crystal, symmetry, system, functional, remark, substitution energy [eV]
CuTiSb, P6₃/mmc, "Hf-on-Ti substitution (Hf_Ti), 1/12 substitution", vdW-DF-cx, doubtful: it includes the strain energy of another functional's geometry, 0.00
hcp elemental magnesium, -, "substitutional Ag (Ag_Mg), 1/36 substitution", SevenNet-l3i5 (machine-learned potential), -, -0.35
8H-zinc monosulfide, -, "Se-on-S substitution (Se_S) (site 2 of 4), 1/24 substitution", PBE+D3(BJ), doubtful: it includes the strain energy of another functional's geometry, 0.53
Al4P3Sb, P1, "S substituting for P (site 2 of 3), 1 in 12", r2SCAN+D3(BJ), doubtful: it includes the strain energy of another functional's geometry, 0.19